Relaxed structures from a DFT study of SiICH3 adsorbed on Si-terminated C49-TiSi2(021) (axes a < c < b)

They can include metastable forms and reference structures, such as a clean host or a free molecule. Learned potentials proposed many of the starting structures, and made any amorphous part.

A slab (CH3ISi61Ti30), relaxed in rev-vdW-DF2 with the first 50 atoms held:
96
Lattice="11.7086 0 0 -1.6479 11.592 0 0 0 25" pbc="T T F"
Si 1.822 2.099 6
Si 10.859 4.418 6
Si 8.188 6.736 6
Si 5.517 9.055 6
Si 2.845 11.373 6
Si 8.806 2.053 6.371
Si 6.135 4.371 6.371
Si 3.464 6.689 6.371
Si 0.793 9.008 6.371
Si 9.83 11.326 6.371
Ti 7.108 0.096 7.026
Ti 4.437 2.414 7.026
Ti 1.766 4.732 7.026
Ti -0.906 7.051 7.026
Ti 8.132 9.369 7.026
Ti 11.299 2.226 7.299
Ti 8.627 4.544 7.299
Ti 5.956 6.863 7.299
Ti 3.285 9.181 7.299
Ti 0.614 11.499 7.299
Si 9.6 0.269 7.954
Si 6.929 2.587 7.954
Si 4.258 4.906 7.954
Si 1.586 7.224 7.954
Si -1.085 9.543 7.954
Si 4.876 0.222 8.325
Si 2.205 2.541 8.325
Si -0.466 4.859 8.325
Si 8.571 7.177 8.325
Si 5.9 9.496 8.325
Si 0.732 0.844 9.162
Si 9.77 3.162 9.162
Si 7.098 5.481 9.162
Si 4.427 7.799 9.162
Si 1.756 10.117 9.162
Si 7.717 0.797 9.533
Si 5.045 3.115 9.533
Si 2.374 5.434 9.533
Si -0.297 7.752 9.533
Si 8.74 10.07 9.533
Ti 3.347 1.158 10.188
Ti 0.676 3.477 10.188
Ti 9.713 5.795 10.188
Ti 7.042 8.114 10.188
Ti 4.371 10.432 10.188
Ti 10.209 0.97 10.46
Ti 7.538 3.289 10.46
Ti 4.866 5.607 10.46
Ti 2.195 7.926 10.46
Ti -0.476 10.244 10.46
Si 3.171 3.663 11.131
Si 0.503 5.971 11.13
Si 9.542 8.291 11.13
Si 6.873 10.611 11.126
Si 5.843 1.33 11.152
Si 1.141 1.327 11.506
Si 10.188 3.645 11.516
Si 7.516 5.964 11.517
Si 4.853 8.278 11.512
Si 2.163 10.583 11.506
Si 8.719 1.948 12.32
Si 6.044 4.272 12.325
Si 3.377 6.587 12.314
Si 9.733 11.218 12.316
Si 0.72 8.922 12.393
Si 3.902 1.86 12.796
Si 1.251 4.137 12.812
Si 10.294 6.464 12.792
Si 7.628 8.777 12.789
Si 4.978 11.075 12.815
Ti 11.251 2.166 13.335
Ti 8.588 4.496 13.339
Ti 5.903 6.817 13.345
Ti 3.26 9.121 13.318
Ti 0.549 11.475 13.302
Ti 6.482 2.071 13.602
Ti 3.783 4.377 13.615
Ti 1.115 6.674 13.582
Ti 10.155 8.999 13.595
Ti 7.487 11.313 13.613
Si 4.829 0.161 14.288
Si 2.106 2.448 14.355
Si -0.549 4.773 14.354
Si 8.492 7.092 14.352
Si 5.863 9.36 14.358
Si 8.893 2.145 14.634
Si 6.217 4.475 14.64
Si 3.513 6.796 14.642
Si 9.919 11.4 14.63
Si 0.823 9.006 14.767
Si 2.266 10.418 15.985
H 2.256 0.516 16.794
C 1.357 11.464 17.275
I 3.831 9.066 17.482
H 3.732 0.499 17.81
H 0.862 10.794 17.994

A slab (CH3ISi61Ti30), relaxed in rev-vdW-DF2 with the first 50 atoms held:
96
Lattice="11.7086 0 0 -1.6479 11.592 0 0 0 25" pbc="T T F"
Si 1.822 2.099 6
Si 10.859 4.418 6
Si 8.188 6.736 6
Si 5.517 9.055 6
Si 2.845 11.373 6
Si 8.806 2.053 6.371
Si 6.135 4.371 6.371
Si 3.464 6.689 6.371
Si 0.793 9.008 6.371
Si 9.83 11.326 6.371
Ti 7.108 0.096 7.026
Ti 4.437 2.414 7.026
Ti 1.766 4.732 7.026
Ti -0.906 7.051 7.026
Ti 8.132 9.369 7.026
Ti 11.299 2.226 7.299
Ti 8.627 4.544 7.299
Ti 5.956 6.863 7.299
Ti 3.285 9.181 7.299
Ti 0.614 11.499 7.299
Si 9.6 0.269 7.954
Si 6.929 2.587 7.954
Si 4.258 4.906 7.954
Si 1.586 7.224 7.954
Si -1.085 9.543 7.954
Si 4.876 0.222 8.325
Si 2.205 2.541 8.325
Si -0.466 4.859 8.325
Si 8.571 7.177 8.325
Si 5.9 9.496 8.325
Si 0.732 0.844 9.162
Si 9.77 3.162 9.162
Si 7.098 5.481 9.162
Si 4.427 7.799 9.162
Si 1.756 10.117 9.162
Si 7.717 0.797 9.533
Si 5.045 3.115 9.533
Si 2.374 5.434 9.533
Si -0.297 7.752 9.533
Si 8.74 10.07 9.533
Ti 3.347 1.158 10.188
Ti 0.676 3.477 10.188
Ti 9.713 5.795 10.188
Ti 7.042 8.114 10.188
Ti 4.371 10.432 10.188
Ti 10.209 0.97 10.46
Ti 7.538 3.289 10.46
Ti 4.866 5.607 10.46
Ti 2.195 7.926 10.46
Ti -0.476 10.244 10.46
Si 5.85 1.336 11.136
Si 3.17 3.661 11.136
Si 0.501 5.972 11.137
Si 9.538 8.292 11.133
Si 6.866 10.611 11.137
Si 1.121 1.302 11.49
Si 10.186 3.634 11.515
Si 7.518 5.964 11.513
Si 4.835 8.278 11.515
Si 2.155 10.567 11.49
Si 8.712 1.946 12.326
Si 6.047 4.269 12.307
Si 3.372 6.58 12.326
Si 0.698 8.883 12.318
Si 9.72 11.214 12.318
Si 3.929 1.828 12.756
Si 1.258 4.176 12.824
Si 10.293 6.46 12.815
Si 7.618 8.782 12.815
Si 4.981 11.107 12.824
Ti 8.585 4.496 13.332
Ti 5.914 6.814 13.332
Ti 0.549 11.424 13.275
Ti 11.264 2.171 13.361
Ti 3.235 9.139 13.36
Ti 6.461 2.072 13.588
Ti 3.813 4.37 13.588
Ti 1.125 6.685 13.619
Ti 10.162 9.01 13.608
Ti 7.484 11.328 13.619
Si 4.71 0.092 14.317
Si 2.101 2.358 14.317
Si -0.547 4.762 14.369
Si 8.494 7.089 14.363
Si 5.815 9.402 14.369
Si 8.888 2.153 14.64
Si 6.23 4.48 14.615
Si 3.553 6.785 14.639
Si 0.871 9.112 14.641
Si 9.922 11.418 14.641
Si 3.49 1.322 15.979
H 5.029 3.077 16.854
C 4.371 2.327 17.313
I 0.467 11.345 17.438
H 4.97 1.65 17.94
H 3.625 2.832 17.944

A slab (CH3ISi61Ti30), relaxed in rev-vdW-DF2 with the first 50 atoms held:
96
Lattice="11.7086 0 0 -1.6479 11.592 0 0 0 25" pbc="T T F"
Si 1.822 2.099 6
Si 10.859 4.418 6
Si 8.188 6.736 6
Si 5.517 9.055 6
Si 2.845 11.373 6
Si 8.806 2.053 6.371
Si 6.135 4.371 6.371
Si 3.464 6.689 6.371
Si 0.793 9.008 6.371
Si 9.83 11.326 6.371
Ti 7.108 0.096 7.026
Ti 4.437 2.414 7.026
Ti 1.766 4.732 7.026
Ti -0.906 7.051 7.026
Ti 8.132 9.369 7.026
Ti 11.299 2.226 7.299
Ti 8.627 4.544 7.299
Ti 5.956 6.863 7.299
Ti 3.285 9.181 7.299
Ti 0.614 11.499 7.299
Si 9.6 0.269 7.954
Si 6.929 2.587 7.954
Si 4.258 4.906 7.954
Si 1.586 7.224 7.954
Si -1.085 9.543 7.954
Si 4.876 0.222 8.325
Si 2.205 2.541 8.325
Si -0.466 4.859 8.325
Si 8.571 7.177 8.325
Si 5.9 9.496 8.325
Si 0.732 0.844 9.162
Si 9.77 3.162 9.162
Si 7.098 5.481 9.162
Si 4.427 7.799 9.162
Si 1.756 10.117 9.162
Si 7.717 0.797 9.533
Si 5.045 3.115 9.533
Si 2.374 5.434 9.533
Si -0.297 7.752 9.533
Si 8.74 10.07 9.533
Ti 3.347 1.158 10.188
Ti 0.676 3.477 10.188
Ti 9.713 5.795 10.188
Ti 7.042 8.114 10.188
Ti 4.371 10.432 10.188
Ti 10.209 0.97 10.46
Ti 7.538 3.289 10.46
Ti 4.866 5.607 10.46
Ti 2.195 7.926 10.46
Ti -0.476 10.244 10.46
Si 5.836 1.345 11.108
Si 3.172 3.646 11.141
Si 0.5 5.969 11.133
Si 9.545 8.292 11.126
Si 6.87 10.614 11.141
Si 1.132 1.314 11.505
Si 10.189 3.635 11.507
Si 7.509 5.95 11.502
Si 4.81 8.226 11.494
Si 2.128 10.565 11.483
Si 8.73 1.942 12.324
Si 6.035 4.259 12.318
Si 3.344 6.537 12.318
Si 0.67 8.882 12.323
Si 9.713 11.21 12.321
Si 3.937 1.802 12.849
Si 1.25 4.136 12.806
Si 10.29 6.456 12.805
Si 7.668 8.766 12.82
Si 4.911 11.15 12.796
Ti 11.252 2.163 13.347
Ti 8.583 4.497 13.32
Ti 5.916 6.759 13.35
Ti 3.197 9.092 13.3
Ti 0.527 11.445 13.325
Ti 6.5 2.08 13.56
Ti 3.786 4.346 13.613
Ti 1.107 6.682 13.609
Ti 10.157 8.997 13.611
Ti 7.465 11.331 13.621
Si 5.664 9.23 14.101
Si 2.107 2.445 14.365
Si -0.545 4.765 14.365
Si 8.507 7.065 14.378
Si 2.982 11.526 14.375
Si 8.906 2.222 14.637
Si 6.24 4.45 14.642
Si 3.527 6.762 14.635
Si 0.877 9.113 14.643
Si 9.919 11.418 14.629
Si 6.057 1.122 15.819
I 6.339 10.615 16.319
C 5.541 1.386 17.612
H 4.662 2.05 17.599
H 5.266 0.446 18.108
H 6.343 1.88 18.181

A slab (CH3ISi61Ti30), relaxed in rev-vdW-DF2 with the first 50 atoms held:
96
Lattice="11.7086 0 0 -1.6479 11.592 0 0 0 25" pbc="T T F"
Si 1.822 2.099 6
Si 10.859 4.418 6
Si 8.188 6.736 6
Si 5.517 9.055 6
Si 2.845 11.373 6
Si 8.806 2.053 6.371
Si 6.135 4.371 6.371
Si 3.464 6.689 6.371
Si 0.793 9.008 6.371
Si 9.83 11.326 6.371
Ti 7.108 0.096 7.026
Ti 4.437 2.414 7.026
Ti 1.766 4.732 7.026
Ti -0.906 7.051 7.026
Ti 8.132 9.369 7.026
Ti 11.299 2.226 7.299
Ti 8.627 4.544 7.299
Ti 5.956 6.863 7.299
Ti 3.285 9.181 7.299
Ti 0.614 11.499 7.299
Si 9.6 0.269 7.954
Si 6.929 2.587 7.954
Si 4.258 4.906 7.954
Si 1.586 7.224 7.954
Si -1.085 9.543 7.954
Si 4.876 0.222 8.325
Si 2.205 2.541 8.325
Si -0.466 4.859 8.325
Si 8.571 7.177 8.325
Si 5.9 9.496 8.325
Si 0.732 0.844 9.162
Si 9.77 3.162 9.162
Si 7.098 5.481 9.162
Si 4.427 7.799 9.162
Si 1.756 10.117 9.162
Si 7.717 0.797 9.533
Si 5.045 3.115 9.533
Si 2.374 5.434 9.533
Si -0.297 7.752 9.533
Si 8.74 10.07 9.533
Ti 3.347 1.158 10.188
Ti 0.676 3.477 10.188
Ti 9.713 5.795 10.188
Ti 7.042 8.114 10.188
Ti 4.371 10.432 10.188
Ti 10.209 0.97 10.46
Ti 7.538 3.289 10.46
Ti 4.866 5.607 10.46
Ti 2.195 7.926 10.46
Ti -0.476 10.244 10.46
Si 5.829 1.339 11.125
Si 3.166 3.647 11.147
Si 0.508 5.97 11.126
Si 9.547 8.311 11.143
Si 6.87 10.616 11.111
Si 1.113 1.287 11.495
Si 10.17 3.638 11.491
Si 7.471 5.923 11.486
Si 4.837 8.277 11.505
Si 2.19 10.57 11.473
Si 8.702 1.926 12.322
Si 6.012 4.242 12.317
Si 3.365 6.574 12.317
Si 0.699 8.888 12.306
Si 9.779 11.276 12.592
Si 3.914 1.821 12.819
Si 1.246 4.149 12.796
Si 10.329 6.467 12.799
Si 7.62 8.825 12.794
Si 4.924 11.098 12.763
Ti 11.219 2.277 13.331
Ti 8.584 4.486 13.313
Ti 5.87 6.808 13.319
Ti 3.233 9.122 13.316
Ti 0.682 11.408 13.279
Ti 6.458 2.048 13.584
Ti 3.785 4.359 13.623
Ti 1.127 6.692 13.594
Ti 10.196 8.967 13.619
Ti 7.389 11.32 13.581
Si 8.34 6.936 14.15
Si 4.836 0.12 14.343
Si 5.776 9.412 14.331
Si 2.101 2.462 14.428
Si -0.545 4.789 14.359
Si 6.206 4.469 14.631
Si 3.542 6.775 14.634
Si 0.918 9.099 14.613
Si 8.833 2.224 14.651
Si 0.673 0.511 14.946
Si 10.203 0.527 15.691
I 9.271 8.117 16.237
C 10.019 0.904 17.541
H 8.954 0.981 17.802
H 10.527 1.839 17.817
H 10.465 0.079 18.116

A slab (CH3ISi61Ti30), relaxed in rev-vdW-DF2 with the first 50 atoms held:
96
Lattice="11.7086 0 0 -1.6479 11.592 0 0 0 25" pbc="T T F"
Si 1.822 2.099 6
Si 10.859 4.418 6
Si 8.188 6.736 6
Si 5.517 9.055 6
Si 2.845 11.373 6
Si 8.806 2.053 6.371
Si 6.135 4.371 6.371
Si 3.464 6.689 6.371
Si 0.793 9.008 6.371
Si 9.83 11.326 6.371
Ti 7.108 0.096 7.026
Ti 4.437 2.414 7.026
Ti 1.766 4.732 7.026
Ti -0.906 7.051 7.026
Ti 8.132 9.369 7.026
Ti 11.299 2.226 7.299
Ti 8.627 4.544 7.299
Ti 5.956 6.863 7.299
Ti 3.285 9.181 7.299
Ti 0.614 11.499 7.299
Si 9.6 0.269 7.954
Si 6.929 2.587 7.954
Si 4.258 4.906 7.954
Si 1.586 7.224 7.954
Si -1.085 9.543 7.954
Si 4.876 0.222 8.325
Si 2.205 2.541 8.325
Si -0.466 4.859 8.325
Si 8.571 7.177 8.325
Si 5.9 9.496 8.325
Si 0.732 0.844 9.162
Si 9.77 3.162 9.162
Si 7.098 5.481 9.162
Si 4.427 7.799 9.162
Si 1.756 10.117 9.162
Si 7.717 0.797 9.533
Si 5.045 3.115 9.533
Si 2.374 5.434 9.533
Si -0.297 7.752 9.533
Si 8.74 10.07 9.533
Ti 3.347 1.158 10.188
Ti 0.676 3.477 10.188
Ti 9.713 5.795 10.188
Ti 7.042 8.114 10.188
Ti 4.371 10.432 10.188
Ti 10.209 0.97 10.46
Ti 7.538 3.289 10.46
Ti 4.866 5.607 10.46
Ti 2.195 7.926 10.46
Ti -0.476 10.244 10.46
Si 5.846 1.335 11.132
Si 3.164 3.657 11.137
Si 0.504 5.966 11.137
Si 9.537 8.294 11.132
Si 6.863 10.606 11.13
Si 1.145 1.322 11.515
Si 10.185 3.639 11.515
Si 7.513 5.963 11.512
Si 4.843 8.279 11.513
Si 2.174 10.596 11.512
Si 6.048 4.267 12.325
Si 3.372 6.583 12.322
Si 0.702 8.906 12.326
Si 8.735 1.936 12.361
Si 9.725 11.239 12.362
Si 3.939 1.829 12.784
Si 1.249 4.138 12.849
Si 10.294 6.476 12.785
Si 7.623 8.777 12.802
Si 4.945 11.101 12.802
Ti 8.591 4.518 13.338
Ti 5.906 6.811 13.334
Ti 3.241 9.124 13.334
Ti 0.593 11.46 13.337
Ti 11.258 2.179 13.352
Ti 6.465 2.049 13.6
Ti 3.796 4.362 13.611
Ti 1.113 6.691 13.612
Ti 10.155 9.007 13.601
Ti 7.463 11.298 13.552
Si 5.819 9.403 14.345
Si 4.794 0.144 14.354
Si 2.169 2.41 14.352
Si -0.591 4.805 14.353
Si 8.505 7.085 14.354
Si 6.212 4.478 14.642
Si 3.543 6.78 14.636
Si 0.888 9.099 14.642
Si 8.827 2.22 14.701
Si 9.992 11.37 14.703
Si 10.565 1.382 16.066
H 7.378 11.205 16.93
C 9.676 0.366 17.399
I 0.255 2.993 17.448
H 9.066 1.036 18.023
H 8.773 11.453 18.032
